DFT results

baddeleyite-type HfO2, N on the O site next to Nb on the Hf site (NO–NbHf), charge -1, spin 1/2, on the O site with 4 Hf at a mean 2.20 Å, about C1 symmetry, nucleus: O with 2 Hf at 2.01 to 2.14 Å and 1 Nb at 2.05 Å, 2.05 Å from the atom with the most spin
functional: PBEsol on HSE06 geometries
isotropic hyperfine parameter a for ¹⁷O: 3.85 MHz
anisotropic part b of the ¹⁷O hyperfine interaction (A∥ = a_iso + 2b): -3.84 MHz
spin density integrated over the atom's Voronoi cell: 0.040 electrons

cubic Y2O3 in #206, Ge on the Y site next to Ge on the Y site (GeY–GeY), charge +1, spin 1/2, on the Y site with 6 O at a mean 2.28 Å and the Y site with 6 O at a mean 2.28 Å, about C1 symmetry, nucleus: O with 1 Ge at 1.85 Å and 3 Y at 2.36 to 2.47 Å, 1.85 Å from the atom with the most spin
functional: DD-PBE0 on HSE06 geometries
remark: this charge is never the stable one
isotropic hyperfine parameter a for ¹⁷O: -32.6 MHz
anisotropic part b of the ¹⁷O hyperfine interaction (A∥ = a_iso + 2b): -10.0 MHz
¹⁷O CQ: -4.98 MHz
spin density integrated over the atom's Voronoi cell: 0.060 electrons

corundum (Al2O3), C on the O site next to Hf on the Al site (CO–HfAl), charge 0, spin 1/2, about C1 symmetry, nucleus: O with 4 Al at 1.86 to 1.97 Å, 2.63 Å from the atom with the most spin
functional: HSE06
isotropic hyperfine parameter a for ¹⁷O: -24.5 MHz
anisotropic part b of the ¹⁷O hyperfine interaction (A∥ = a_iso + 2b): -5.48 MHz
¹⁷O CQ: 2.19 MHz
quadrupole asymmetry parameter: 0.39
spin density integrated over the atom's Voronoi cell: 0.036 electrons
s contribution to the site's PAW-sphere spin magnetisation: 0.003 electrons

monoclinic ZrO2 in P21/c, Cl on O's site next to Ta on Zr's site, charge 0, spin 1, on the O site with 3 Zr at a mean 2.09 Å, about C1 symmetry, nucleus: O with 1 Ta at 2.10 Å and 3 Zr at 2.14 to 2.27 Å, 2.1 Å from the atom with the most spin
functional: r2SCAN on HSE06 geometries
remark: in a test radical the isotropic part was over 25% off the all-electron value
isotropic hyperfine parameter a for ¹⁷O: -2.94 MHz
anisotropic part b of the ¹⁷O hyperfine interaction (A∥ = a_iso + 2b): -3.12 MHz

α-quartz SiO2, Zr on the Si site next to the Na interstitial (Zr_Si–Na_i), charge 0, spin 1/2, about C1 symmetry, nucleus: O with 2 Si at 1.62 to 1.63 Å, 3.32 Å from the atom with the most spin
functional: DD-PBE0 on HSE06 geometries
remark: this charge is never the stable one
isotropic hyperfine parameter a for ¹⁷O: -7.57 MHz
anisotropic part b of the ¹⁷O hyperfine interaction (A∥ = a_iso + 2b): -1.28 MHz
¹⁷O CQ: -5.49 MHz
spin density integrated over the atom's Voronoi cell: 0.019 electrons

rocksalt MgO, S on the O site (SO), charge +3, spin 1/2, about C1 symmetry, nucleus: O with 6 Mg at 2.12 to 2.28 Å, 2.51 Å from the atom with the most spin
functional: HSE06
remark: this charge is never the stable one
isotropic hyperfine parameter a for ¹⁷O: -43.8 MHz
anisotropic part b of the ¹⁷O hyperfine interaction (A∥ = a_iso + 2b): -58.4 MHz
¹⁷O CQ: -6.91 MHz
quadrupole asymmetry parameter: 0.30
spin density integrated over the atom's Voronoi cell: 0.364 electrons
s contribution to the site's PAW-sphere spin magnetisation: 0.008 electrons

HfZrO4 (hafnium zirconium oxide) in #7, Cr on the Hf site (CrHf), polar orthorhombic phase, Hf and Zr in alternate (001) planes, charge -2, spin 2, about C1 symmetry, nucleus: O with 2 Zr at 1.95 to 2.05 Å and 1 Cr at 2.28 Å, 2.28 Å from the atom with the most spin
functional: HSE06
isotropic hyperfine parameter a for ¹⁷O: -10.5 MHz
anisotropic part b of the ¹⁷O hyperfine interaction (A∥ = a_iso + 2b): -1.19 MHz
¹⁷O CQ: 1.02 MHz
quadrupole asymmetry parameter: 0.81
spin density integrated over the atom's Voronoi cell: 0.050 electrons
s contribution to the site's PAW-sphere spin magnetisation: 0.004 electrons

rutile TiO2 in #136, F on the O site next to F on the O site (FO–FO), charge 0, spin 1, about C2 symmetry, nucleus: O with 3 Ti at 1.87 to 2.03 Å, 2.03 Å from the atom with the most spin, mean of 2 alike
functional: DD-PBE0 on HSE06 geometries
isotropic hyperfine parameter a for ¹⁷O: 2.64 MHz
anisotropic part b of the ¹⁷O hyperfine interaction (A∥ = a_iso + 2b): -1.24 MHz
spin density integrated over the atom's Voronoi cell: 0.012 electrons

bixbyite In2O3 in Ia-3, Os on In's site, charge +2, spin 3/2, on the In site with 6 O at a mean 2.18 Å, about S6 symmetry, nucleus: O with 4 In at 2.10 to 2.26 Å, 4.05 Å from the atom with the most spin, mean of 6 alike
functional: DD-PBE0 on HSE06 geometries
isotropic hyperfine parameter a for ¹⁷O: -2.54 MHz
anisotropic part b of the ¹⁷O hyperfine interaction (A∥ = a_iso + 2b): -0.57 MHz
¹⁷O CQ: -1.46 MHz
spin density integrated over the atom's Voronoi cell: 0.017 electrons

monoclinic Ga2O3, Fe on the Ga site next to Mg on the Ga site (FeGa–MgGa), charge -1, spin 5/2, on the Ga site with 6 O at a mean 2.00 Å and the Ga site with 6 O at a mean 2.00 Å, about C1 symmetry, nucleus: O with 2 Ga at 1.84 to 1.97 Å, 1 Fe at 2.07 Å and 1 Mg at 2.14 Å, 2.07 Å from the atom with the most spin
functional: DD-PBE0 on HSE06 geometries
isotropic hyperfine parameter a for ¹⁷O: -11.0 MHz
anisotropic part b of the ¹⁷O hyperfine interaction (A∥ = a_iso + 2b): -2.58 MHz
spin density integrated over the atom's Voronoi cell: 0.084 electrons

rutile SnO2 in #136, Ru on the Sn site (RuSn), charge +1, spin 3/2, about D2h symmetry, nucleus: O with 1 Ru at 1.95 Å and 2 Sn at 2.11 to 2.13 Å, 1.95 Å from the atom with the most spin, mean of 4 alike
functional: r2SCAN on HSE06 geometries
remark: in a test radical the isotropic part was over 25% off the all-electron value
isotropic hyperfine parameter a for ¹⁷O: -6.44 MHz
anisotropic part b of the ¹⁷O hyperfine interaction (A∥ = a_iso + 2b): -5.15 MHz

zircon-type HfSiO4, Ti on the Hf site next to an O vacancy (TiHf–VO), charge -1, spin 1/2, about Cs symmetry, nucleus: O with 1 Si at 1.64 Å, 1 Hf at 2.09 Å and 1 Ti at 2.21 Å, 2.21 Å from the atom with the most spin
functional: r2SCAN on HSE06 geometries
remark: in a test radical the isotropic part was over 25% off the all-electron value
isotropic hyperfine parameter a for ¹⁷O: 3.01 MHz
anisotropic part b of the ¹⁷O hyperfine interaction (A∥ = a_iso + 2b): -0.93 MHz

InGaZnO4 (indium gallium zinc oxide) in #10, W on the In site next to antisite Zn on the Ga sublattice (WIn–ZnGa), Ga and Zn ordered in rows, charge 0, spin 1, on the In site with 6 O at a mean 2.19 Å, about Cs symmetry, nucleus: O with 1 Zn at 2.02 Å, 1 W at 2.03 Å and 2 In at 2.21 to 2.23 Å, 2.03 Å from the atom with the most spin, mean of 2 alike
functional: HSE06
remark: sensitive to the k-mesh
isotropic hyperfine parameter a for ¹⁷O: -1.92 MHz
anisotropic part b of the ¹⁷O hyperfine interaction (A∥ = a_iso + 2b): -2.44 MHz
¹⁷O CQ: 0.89 MHz
quadrupole asymmetry parameter: 0.51
spin density integrated over the atom's Voronoi cell: 0.046 electrons
atomic p spin population ρp (PAW sphere): 0.001 electrons